## Ga1 Ge1 Sb1 [P-3m1]
G0W0 from HSE06 with spin-orbit coupling results
inversion energy by G0W0 (negative if inverted): -0.89 eV
margin of the class by G0W0: 0.07 eV
lasting inversion energy by G0W0: 0.00 eV

## Ge1 S1 [R-3m]
G0W0 from HSE06 with spin-orbit coupling results
inversion energy by G0W0 (negative if inverted): 0.96 eV
margin of the class by G0W0: 0.96 eV
lasting inversion energy by G0W0: 0.96 eV

## As1 In4 Sb3 [P-43m]
G0W0 from HSE06 with spin-orbit coupling results
inversion energy by G0W0 (negative if inverted): 0.05 eV
margin of the class by G0W0: 0.05 eV
lasting inversion energy by G0W0: 0.05 eV

## Ag1 As1 In2 Te2 [I-4m2]
G0W0 from HSE06 with spin-orbit coupling results
inversion energy by G0W0 (negative if inverted): 0.60 eV
margin of the class by G0W0: 0.60 eV
lasting inversion energy by G0W0: 0.60 eV